Calculated properties

We ran PBEsol on r2SCAN+rVV10 geometries on a shorted capacitor of polar (Pca21) ZrO2 (111) between Ru(0001) electrodes (6 cation planes thick, hcp Ru strained to fit the film, abrupt single-domain model, polarization counted from cubic fluorite, with 1/2 N added for each outermost cation at its top interface, polarized away from the top interface) (remark: not checked against measurements; includes any change in the interface's reconstruction) and found that its ΔE(stoichiometric → N-rich interface), with N taken from N2 at 0 K, uncorrected is -0.49 eV per N added. We ran PBEsol with a finer k-mesh on r2SCAN+rVV10 geometries on an orthorhombic (Pca2_1) Hf0.5Zr0.5O2(001) ferroelectric capacitor with O-terminated RuO2(100) electrodes at zero bias (8 cation planes thick, ordered alloy, rutile RuO2 strained to fit the film, abrupt single-domain model, polarization counted from cubic fluorite, with 1/2 N added for each outermost cation at its top interface, polarized away from the top interface) (remark: not checked against measurements; an energy is sensitive to spin; the reference film became distorted at an interface; includes any change in the interface's reconstruction) and found that its ΔE(stoichiometric → N-rich interface), with N taken from N2 at 0 K, uncorrected is 2.14 eV per N added.